DFT results

DFT-PBEsol gives intermetallic FeAu (R-3m) (spins ferromagnetic) a formation energy per atom of 0.26 eV/atom.